Computed values

a-Al₂O₃ slab with 7.2 surface OH per nm², MoF6 adsorbed on a full inhibitor layer of butylphosphonic acid (bound by BuPO3H2 + OH* → PC4H10O3* + H2O; 5.4 per nm²), 1.11 nm² of surface per supercell; HSE06-D3(BJ)//r2SCAN+rVV10 (remark: not checked against measurements; one patch of a glass that a learned potential made; the reference layer relaxed to a lower form; the slab has a lower form); molecular ΔE_ads (negative for binding) -0.37 eV
alpha-aluminium trifluoride, W interstitial defect (Wᵢ); DD-RSH-CAM (remark: a lower state may be missing; this method missed its lab check on levels); luminescence band width at 300 K for capture of an electron by the defect with charge +3 1.03 eV
AlMe3 adsorbed on hydroxylated monoclinic HfO2(-111), with 2.3 terminal OH, 2.3 bridging OH and 2.3 H2O per nm², molecular adsorption, coverage 0.76 nm⁻²; HSE06-D3//r2SCAN+rVV10 (remark: not checked against measurements; counts from the monomer, though the vapour can be largely dimers; a bond of the surface opens); adsorption energy (negative if bound) -1.68 eV
conversion of surface-bound cyclo[C(CC)CCHCCHCH] to cyclo[C(CC)CCCCHCH] by O adatoms, with OH* as co-product, on Ru(101̄1); harmonic transition-state theory on RPBE//rev-vdW-DF2; log10 of the forward reaction rate per site in s⁻¹ at unit coverages and 200 °C -3.7; log10 of the forward reaction rate per site in s⁻¹ at unit coverages and 300 °C -0.8; log10 of the forward reaction rate per site in s⁻¹ at unit coverages and 400 °C 1.3; lg(k_rev/s⁻¹) at 300 °C, site-normalised, unit coverages 6.7